We ran PBEsol on diffusion of Ti-site Re via Ti vacancies in α-Ti (space group P6<sub>3</sub>/mmc) (path: the lowest for long-range travel within one plane) (remark: a rival form or path lies close; this method missed its lab check) and found that its volume of migration, defined as +∂E<sub>m</sub>/∂p is -0.7 Å3, its dE_m/dε for in-plane biaxial strain, (001) plane (ε > 0 in tension) is 4 meV/%, its minimum strain derivative of the migration barrier over orientations, uniaxial stress along [100] (tensile strain positive) is -37 meV/% and its upper limit over orientations of the slope of hopping barrier versus tensile strain, uniaxial loading along [100] is 65 meV/%.
When the Frank partial at the edge of a vacancy-type faulted loop in SZn (space group F-43m) (1/3⟨111⟩ partial dislocation, line along ⟨110⟩, fault in the (111) plane, core configuration of lowest energy found, periodic dipoles with 19 Å between cores) is calculated with r²SCAN (remark: not checked against measurements), the shortest Zn–S bond in the Zn dislocation core is 2.27 Å, the longest Zn–S bond length in the Zn dislocation core is 2.48 Å, the smallest Zn-Zn bond distance at the Zn core is 2.37 Å and the maximum Zn–Zn bond length at the Zn core is 2.55 Å.
When a surface W atom (bonded to H and 10 W, and to Si of the adsorbate; level with the adsorbate-free surface's top heavy atom) beside reacted SiHCl3 (split into Cl2HSi (on W) and Cl (on W)) on W(110) (clean surface) (coverage = 0.88/nm2) is calculated with PBEsol ΔSCF on r2SCAN+rVV10 geometries (remark: its lab check passed, but had no case like this; other products may be lower), the W 4f7/2 core-electron binding energy (CEBE) from E<sub>F</sub> on a scale anchored to one measured line is 31.02 eV and the W 4f7/2 core-level shift with respect to the substrate line is -0.37 eV.
When CH<sub>2</sub>OH* dissociation to CHOH* + H* at the (10-15) surface of ruthenium is calculated with harmonic transition-state theory on r2SCAN+rVV10//rev-vdW-DF2 (remark: the same calculation in rev-vdW-DF2 missed its lab check on barriers), the log10 of the forward rate constant in s⁻¹ at 200 °C is 9.3, the log10 of the forward rate constant in s⁻¹ at 300 °C is 10.1, the log10 of the forward rate constant in s⁻¹ at 400 °C is 10.6 and the base-10 logarithm of the per-site reverse rate constant in s⁻¹ at 300 °C and unit coverages is 7.0.
When Si nitride Si-N scission by HF (Si(OH)F<sub>2</sub>-NHSiH<sub>3</sub> cluster, aqueous phase) (3 additional explicit water molecules, 1 M etchant, associative mechanism) is calculated with ωB97M-V/SMD//B3LYP-D4 (remark: this method missed its lab check; ωB97M-V's Si-N barriers are far below those from measured etch rates), the effective activation Gibbs energy at 25 °C (maximum rise above the lowest preceding minimum, reactants included) is 34.8 kJ/mol, the decadic logarithm of the Eyring–Polanyi rate per bond in s⁻¹ at 25 °C with etchant at 1 mol dm⁻³ is 6.7 and the base-10 logarithm of the second-order rate constant per bond in L/(mol·s) from the Eyring equation at 25 °C and infinite dilution is 6.7.
We ran LAK on r2SCAN+rVV10 geometries on As-doped 2H-MoS<sub>2</sub> (P63/mmc) with 1% of S sites substituted (3.7×10²⁰ cm⁻³) (ordered uncharged dopants in a bulk layered crystal, r2SCAN+rVV10-optimized lattice of the undoped material, spin-orbit effects ignored) (remark: not checked against measurements) and found that its VBM energy of the doped crystal relative to the pristine VBM, after alignment at the host cores is 0.042 eV, its unfolded spectral weight of the valence band maximum is 98 %, its As character of the VBM is 1.1 %, its CBM energy of the doped crystal relative to the pristine CBM, after alignment at the host cores is 0.011 eV, its band-unfolding weight of the CBM state is 99 % and its As contribution to the conduction band minimum is 0.1 %.
We ran DD-PBE0 on HSE06 geometries on the Fe<sub>Si</sub> defect in β-N<sub>4</sub>Si<sub>3</sub> (space group P6<sub>3</sub>/m) (charge 0, spin 2, about Cs symmetry, nucleus: Fe with 4 N at 1.81 to 1.86 Å, part of the defect and with the most spin) (remark: the ground state is unsure) and found that its N↑ − N↓ in the atom's Voronoi cell is 3.501 electrons.
We ran transition-state theory on rev-vdW-DF2//r2SCAN+rVV10 (no better than guessing on published processes) on the initial uptake of bis(tert-butylimido)bis(dimethylamido)molybdenum after the inhibitor butanal (100 Pa; a full layer wherever it stays) on bare TiN(100) vs. a-SiO<sub>2</sub>, σ(OH) = 4.1 nm⁻² (P<sub>prec</sub> = 10 Pa) (remark: this method missed its lab check on sticking probabilities; first steps on ideal surfaces, not a film's selectivity; one patch of a glass that a learned potential made; the slab has a lower form; this approach missed its lab check on selectivity; uptake on SiO2 may be too high; uptake on TiN(100) is rough) and found that its lg of the uptake rate on TiN(100) relative to that on SiO<sub>2</sub>, at 150 °C is -62.8, its lg of the uptake rate on TiN(100) relative to that on SiO<sub>2</sub>, at 250 °C is -52.9 and its lg of the uptake rate on TiN(100) relative to that on SiO<sub>2</sub>, at 350 °C is -46.2.
We ran ωB97X-V on the product complex (PC) for the ligand exchange WCl<sub>5</sub>(g) + Zn(C<sub>2</sub>H<sub>5</sub>)<sub>2</sub>(g) → W(C<sub>2</sub>H<sub>5</sub>)Cl<sub>4</sub>(g) + Zn(C<sub>2</sub>H<sub>5</sub>)Cl(g) (in the doublet electronic state) and found that its Hirshfeld fragment charge (first reactant) is -0.20 e and its net unpaired spin population on the atoms from the first reactant is 0.98.
When GaAs:Sn (F-43m, N_Sn = 8.1×10²⁰ cm⁻³, 3.7% of Ga sites) (regularly spaced neutral dopants, constrained to the pristine r2SCAN cell, no SO coupling) is calculated with LAK on r2SCAN geometries (remark: not checked against measurements; the sampled k-points may miss some valleys), the Fermi energy measured from the bottom of the conduction band in the dopant-free host with as many added electrons and a uniform neutralizing background is 0.617 eV.
When HfCl4 adsorbed on a full inhibitor layer of trimethoxy(propyl)silane (bound by Si(nPr)(OMe)3 + H* → SiC5H13O2* + CH4O; 1.6 per nm²), less one molecule per cell, on a-Ta<sub>2</sub>O<sub>5</sub> (4.7 OH/nm²) (in-plane cell area 1.27 nm²) is calculated with rev-vdW-DF2//r2SCAN+rVV10 (remark: not checked against measurements; one patch of a glass that a learned potential made; the slab has a lower form), the energy change on adsorption of the intact molecule (negative if bound) is -1.53 eV.
When a Si atom (in a molecule with no bond to the surface; bonded to 3 O and C) of intact adsorbed (3-aminopropyl)triethoxysilane on a-SiO<sub>2</sub> (4.1 OH/nm²) (coverage = 0.69/nm2) is calculated with PBEsol ΔSCF on r2SCAN+rVV10 geometries (remark: not checked against measurements; one small patch, and a learned potential made the glass; the surface is metastable, as it has a lower form), the core-level Si 2p3/2 binding-energy shift (relative to Si bonded to 3 O and C in gaseous APTES) is 0.71 eV.